With GGA-PBE, we obtain for hexagonal Ti2P4Se (space group P-6m2, no. 187) a density of states within about 0.2 eV of the Fermi energy of 0.579 states/eV per atom.